Computed values

crystal  theory  remark  result
TiAl (110) on α-W (110)  r²SCAN+rVV10  -  work of separation 4.36 J/m²; shortest distance across 2.59 Å; contact potential -0.772 eV
CaMg2Bi2 (0001) on Cs2ZrCl6 (111)  r²SCAN+rVV10  -  work of separation 0.265 J/m²; shortest distance across 2.67 Å; interface dipole 0.757 eV
BiOI (001) on BaO (100)  r²SCAN+rVV10  -  work of separation 0.310 J/m²; shortest distance across 3.92 Å; interface dipole 0.584 eV
TiN (100) on CoGa3 (001)  r²SCAN+rVV10  -  work of separation 1.94 J/m²; shortest distance across 2.01 Å; contact potential -1.81 eV
Sn (110) on NdHg (110)  r²SCAN+rVV10  -  work of separation 1.84 J/m²; shortest distance across 2.92 Å; contact potential 1.10 eV
Se (10-10) on CuGaSe2 (110)  r²SCAN+rVV10  -  work of separation 0.294 J/m²; shortest distance across 2.36 Å; interface dipole -0.0451 eV
Mg3P2O8 (011) on MoSe2 (0001)  r²SCAN+rVV10  -  work of separation 0.182 J/m²; shortest distance across 2.84 Å; interface dipole 0.0946 eV
Ti5Al2C3 (0001) on Cr3Si (111)  r²SCAN+rVV10  -  work of separation 4.75 J/m²; shortest distance across 2.53 Å; contact potential 0.0215 eV
Fm-3m Cu(110) on I-42d CdSnP2(101), fit 3  r²SCAN+rVV10  this method failed a lab check: work of separation  work of separation 2.01 J/m²
hexagonal Si3N4 (10-10) on Ba2TiO4 (001)  r²SCAN+rVV10  -  work of separation 2.40 J/m²; shortest distance across 1.68 Å; interface dipole 4.00 eV
KCuO2 (010) on MoSe2 (0001)  r²SCAN+rVV10  -  work of separation 0.190 J/m²; shortest distance across 3.27 Å; interface dipole -1.13 eV
ErMg (110) on CuAlTe2 (110)  r²SCAN+rVV10  this method failed a lab check: work of separation  work of separation 1.55 J/m²
AgCoO2 (10-10) on CuInS2 (101)  r²SCAN+rVV10  -  work of separation 0.804 J/m²; shortest distance across 2.15 Å; interface dipole -0.686 eV
cubic CdS (100) on Sr3Sn2O7 (100)  r²SCAN+rVV10  -  work of separation 0.931 J/m²; shortest distance across 2.20 Å; interface dipole 1.64 eV
Cu (110) on InAs (110)  r²SCAN+rVV10  this method failed a lab check: work of separation  work of separation 1.93 J/m²
Fm-3m Tl2PtCl6(111) on R-3m RbLuS2(0001)  r²SCAN+rVV10  -  work of separation 0.465 J/m²; shortest distance across 3.17 Å; interface dipole 3.79 eV